formula & symmetry & system & theory & remark & smallest-magnitude principal value of the ²⁷Al hyperfine tensor [MHz] & principal ²⁷Al hyperfine coupling of second-largest magnitude [MHz] & ²⁷Al principal hyperfine constant A$_{ii}$ (largest in magnitude) [MHz] \\
\hline
wurtzite aluminium nitride & - & substitutional oxygen impurity at the nitrogen site paired with a substitutional zirconium impurity at the aluminum site, charge +1, spin 1/2, about Cs symmetry, nucleus: Al with 4 N at 1.86 to 1.93 Å, 2.95 Å from the atom with the most spin, mean of 2 alike & HSE06 & the isotropic part lacks core polarization & 5.22 & 6.12 & 7.02 \\
alpha-Al2O3 & R-3c & F on O's site next to La on Al's site, charge 0, spin 1/2, about C1 symmetry, nucleus: Al with 5 O at 1.78 to 2.07 Å, 2.79 Å from the atom with the most spin & HSE06 & this charge is never the stable one; the isotropic part lacks core polarization & 56.5 & 56.8 & 71.6 \\